Simulation summary

- indium gallium zinc oxide (ZnInGaO$_4$) [#160], Re on the In site: DD-RSH-CAM distance from the Re atom to its nearest neighbour, O (charge +4) 1.81 Å, displacement of the Re atom from the lattice site (charge +4) 0.14 Å, distance from the Re atom to its nearest neighbour, O (charge +3) 1.81 Å, displacement of the Re atom from the lattice site (charge +3) 0.08 Å, distance from the Re atom to its nearest neighbour, O (charge +2) 1.94 Å, displacement of the Re atom from the lattice site (charge +2) 0.01 Å
- rutile tin dioxide [#136], Re on the Sn site: DD-RSH-CAM distance from the Re atom to its nearest neighbour, O (charge +3) 1.85 Å, displacement of the Re atom from the lattice site (charge +3) 0.00 Å, distance from the Re atom to its nearest neighbour, O (charge +2) 1.88 Å, displacement of the Re atom from the lattice site (charge +2) 0.00 Å, distance from the Re atom to its nearest neighbour, O (charge +1) 1.94 Å, displacement of the Re atom from the lattice site (charge +1) 0.00 Å
- monoclinic HfO2 [P21/c], Re on Hf's site: DD-RSH-CAM distance from the Re atom to its nearest neighbour, O (charge +3) 1.79 Å, displacement of the Re atom from the lattice site (charge +3) 0.04 Å, distance from the Re atom to its nearest neighbour, O (charge +2) 1.84 Å, displacement of the Re atom from the lattice site (charge +2) 0.05 Å, distance from the Re atom to its nearest neighbour, O (charge +1) 1.93 Å, displacement of the Re atom from the lattice site (charge +1) 0.05 Å
- magnesium aluminate spinel [#227], Re on the Mg site: DFT (r2SCAN) (remark: this charge state isn't settled) distance from the Re atom to its nearest neighbour, O (charge -2) 1.95 Å, displacement of the Re atom from the lattice site (charge -2) 0.68 Å
- zincite (zinc oxide), Re on the Zn site: DFT (r2SCAN) (remark: this charge state isn't settled) distance from the Re atom to its nearest neighbour, O (charge +2) 1.88 Å, displacement of the Re atom from the lattice site (charge +2) 0.31 Å
- ZrO2 [Pca21], Re on Zr's site: hybrid DFT (HSE06) distance from the Re atom to its nearest neighbour, O (charge 0) 1.98 Å, displacement of the Re atom from the lattice site (charge 0) 0.29 Å, distance from the Re atom to its nearest neighbour, O (charge -1) 2.02 Å, displacement of the Re atom from the lattice site (charge -1) 0.43 Å, distance from the Re atom to its nearest neighbour, O (charge -3) 2.05 Å, displacement of the Re atom from the lattice site (charge -3) 0.72 Å
- hexagonal lanthanum oxide [#164], Re on the La site: hybrid DFT (HSE06) distance from the Re atom to its nearest neighbour, O (charge -4) 2.00 Å, displacement of the Re atom from the lattice site (charge -4) 1.01 Å
- alpha-quartz silica, Re on the Si site: DD-RSH-CAM distance from the Re atom to its nearest neighbour, O (charge +3) 1.68 Å, displacement of the Re atom from the lattice site (charge +3) 0.04 Å, distance from the Re atom to its nearest neighbour, O (charge +2) 1.73 Å, displacement of the Re atom from the lattice site (charge +2) 0.01 Å, distance from the Re atom to its nearest neighbour, O (charge +1) 1.79 Å, displacement of the Re atom from the lattice site (charge +1) 0.06 Å